Formula; Symmetry; System; Method; Result
Zr3In; #221; (110) facet, ZrIn-terminated, with 2 Zr beneath and, on the other side, terminated by 2 Zr, with ZrIn beneath; r2SCAN; "avg. surface energy γs 1.89 J/m²; tensile surface stress averaged over both faces and all in-plane directions 1.7 N/m"
LaYAg2Sn2; P3m1; (0001) surface, ending in La over Sn and, on the other side, ending in Ag over Sn; r2SCAN; "avg. surface energy γs 1.21 J/m²; tensile surface stress averaged over both faces and all in-plane directions 0.7 N/m"
Ba9In4; #87; (110) facet, In-terminated, with Ba beneath and, on the other side, Ba-terminated, with Ba beneath; r2SCAN; "avg. surface energy γs 0.44 J/m²; tensile surface stress averaged over both faces and all in-plane directions 0.6 N/m"
Sr11In3Al4; #225; (100) facet, terminated by 4 Sr, with 4 Sr and 4 Al beneath and, on the other side, Sr6In4-terminated, with 4 Sr beneath; r2SCAN; "avg. surface energy γs 0.53 J/m²; tensile surface stress averaged over both faces and all in-plane directions 0.5 N/m"
CuIn5S8; #216; (111) facet, In-terminated, with Cu beneath and, on the other side, In-terminated, with 4 S beneath; r2SCAN; "avg. surface energy γs 0.56 J/m²; tensile surface stress averaged over both faces and all in-plane directions 0.0 N/m"
HgIn4Te3; Pmn21; (100) surface, ending in HgIn2Te over In and, on the other side, ending in In over 2 Te; r²SCAN+rVV10; "avg. surface energy γs 0.43 J/m²; tensile surface stress averaged over both faces and all in-plane directions 0.2 N/m"
LaNi4Sn; #65; (110) facet, LaNi-terminated, with Ni beneath and, on the other side, Ni-terminated, with NiSn beneath; r2SCAN; "avg. surface energy γs 1.49 J/m²; tensile surface stress averaged over both faces and all in-plane directions 1.8 N/m"
MAX-phase Mo2GaC; -; (10-11) facet, Ga-terminated, with Mo and C beneath and, on the other side, Mo-terminated, with C beneath; r2SCAN; "avg. surface energy γs 1.95 J/m²; tensile surface stress averaged over both faces and all in-plane directions 2.7 N/m"
MgZnS2; P3m1; (10-10) surface, ending in MgS over ZnS and, on the other side, ending in ZnS over MgS; r2SCAN; "avg. surface energy γs 0.54 J/m²; energy of occupied surface states above the valence band maximum 0.25 eV; tensile surface stress averaged over both faces and all in-plane directions 0.1 N/m"
Cu2CdSnSe3S; Cm; (110) surface, ending in half a plane of Cd over Se; r2SCAN; "avg. surface energy γs 0.50 J/m²; tensile surface stress averaged over both faces and all in-plane directions -0.1 N/m"
Sc2In; #194; (0001) facet, Sc-terminated, with ScIn beneath and, on the other side, ScIn-terminated, with Sc beneath; r2SCAN; "avg. surface energy γs 1.33 J/m²; tensile surface stress averaged over both faces and all in-plane directions 0.8 N/m"
Pd3Pt2Ag; P4/mmm; (100) surface, ending in Pt (out of Pt2Ag) over 2 Pd (out of 3 Pd) and Pt2Ag and, on the other side, ending in Pd (out of 3 Pd) over PtAg (out of Pt2Ag) and 3 Pd; r2SCAN; "avg. surface energy γs 1.75 J/m²; tensile surface stress averaged over both faces and all in-plane directions 2.1 N/m"